Computed values

Task: estimate the HSE06 on r²SCAN+rVV10 geometries result for wurtzite GaN with Yb on 4.17% of the cation sites (stress-free, one quasi-random Ga46Yb2N48 cell, uniform polarization reversal through the layered hexagonal structure) (remark: 4f levels left out).
Answer: calculated band gap (at the transition state) 2.7 eV

Task: estimate the rev-vdW-DF2 with spin-orbit coupling result for a three-layer MoS2/MoS2/WS2 van der Waals heterostructure in the AbA CaC AcA configuration (listed from the bottom up) (site letters run upward, cations lowercase and anions uppercase, layers constrained to equal in-plane lattice constants) (remark: not checked against measurements).
Answer: calculated band gap 1.1 eV